DFT results

Mo<sub>5</sub>Co [Cmmm] by DFT (PBEsol) => heat of formation 0.13 eV atom⁻¹
Pt3Al [Pm-3m], +0.8% biaxial strain in the (110) plane by DFT (PBEsol) => atomic volume 14.7 Å³ per atom
C<sub>12</sub>H<sub>8</sub>O<sub>2</sub>S [C2/c], pressure: 1 GPa by rVV10 => electron band mass 3.17 m₀
FePd<sub>3</sub>B<sub>4</sub> [Pmm2], ↑↑ spin arrangement by DFT (PBEsol) => lattice constant a 3.079 Å, lattice constant b 3.208 Å, unit-cell parameter c 7.729 Å, mass density 9.100 g/cm^3, average nearest-neighbour interatomic distance 2.020 Å
21H-SiC, -1.5% (0001) biaxial strain by DD-RSH-CAM => calculated E<sub>g</sub> (direct) 4.008 eV; vs measured: unstrained SiC (cubic, F-43m): smallest direct gap = 6.0 eV (300 K)
SrBF<sub>5</sub> [Pmn2<sub>1</sub>] by HSE06 hybrid DFT => calculated VBM–CBM gap 10.05 eV
ordered SnS<sub>1.5</sub>Te<sub>0.5</sub> [P3m1], +3% [1-100] uniaxial strain by rMS-RPBEl => calculated VBM–CBM gap 0.00 eV
LaMn<sub>2</sub>Sn<sub>2</sub>N [Cmmm] by PET-OMat-S (machine-learned potential) => elastic Debye temperature θ<sub>D</sub> 280.3 K